monoclinic zirconium(IV) oxide (space group P2_1/c, no. 14), Ru atom occupying a Zr lattice site by r²SCAN, against HSE06's band edges -> donor energy level below the bottom of the conduction band 2.68 eV
LaCoN3 (space group C2/m, no. 12), (001) facet by band alignment (HSE06, as a correction to r²SCAN+rVV10) (remark: about 1.4 eV less on a face of like energy) -> lowest carrier injection barrier from InP calculated with the HSE06 hybrid functional -0.66 eV, HSE06 valence band offset (hole barrier) from InP at the most stable surface -0.66 eV